formula; space group; method; atomisation energy per atom [eV/atom]; lab value
KOs2O6; Fd-3m; r²SCAN; 5.11; -
CsCdInTe₃; C2/c; r2SCAN+rVV10; 2.83; -
2-MnP₄; P1̄; r2SCAN+rVV10; 3.90; -
CsCl-type YMg; -; r²SCAN; 3.03; -
hcp Tc; P6₃/mmc; r²SCAN; 6.26; cohesive energy 678 kJ/mol, or 7.03 eV per atom (sublimation enthalpy at 298 K)
Fe2P-type Pd₂Ge; -; r²SCAN; 4.54; -
CaZn2N2; P-3m1; r²SCAN; 3.46; -
ceria (CeO₂); -; r²SCAN; 6.94; -